| Formula | Case | Functional | Average Mg–F bond length [Å] | Average Mg–OH₂ bond length [Å] | Total number of HBs donated to the outer solvating waters | Total number of HBs accepted from the outer solvating waters |
|---|---|---|---|---|---|---|
| [MgF(H2O)5]⁺ in aqueous solution | singlet octahedral complex | B3LYP-D4/C-PCM with 12 explicit outer waters | 1.986 | 2.115 | 10 | 6 |